Calculated properties

| crystal | symmetry | case | theory | E_surf [J m⁻²] | experiment |
|---|---|---|---|---|---|
| lanthanum gold oxide LaAuO2 | No. 166 | (01-12) slab | DFT (r2SCAN) | 0.6 | - |
| Ba7Ru8O24 | Pm-3m | (211) surface | DFT (r2SCAN) | 1.2 | - |
| Hg-Ga compound HgGa2 | No. 164 | (20-21) slab | r2SCAN+rVV10 | 0.6 | - |
| Mo2B (dimolybdenum boride) | No. 87 | (211) slab | DFT (r2SCAN) | 3.0 | - |
| CsIrTaO6 | Imma | (011) surface | DFT (r2SCAN) | 0.9 | - |
| molybdenum beryllium silicide MoBeSi | No. 43 | (012) slab | DFT-PBEsol | 2.4 | - |
| Bi2TlSbTe2I6 | No. 5 | (101) slab | r2SCAN+rVV10 | 0.2 | - |
| lanthanum palladium sulfide La5Pd4S | No. 71 | (121) slab | DFT-PBEsol | 0.9 | - |
| OsGeSi | No. 64 | (211) slab | DFT (r2SCAN) | 1.7 | - |
| GaAl3N4 | Pmn21 | (110) surface | DFT (r2SCAN) | 2.3 | - |
| SiC (silicon carbide) | No. 164 | (01-12) slab | DFT (r2SCAN) | 3.4 | SiC (phase not stated): mean surface energy 2.8 J/m² (ceramic) |
| tetragonal germanium disulfide | No. 122 | (101) slab | r2SCAN+rVV10 | 0.7 | - |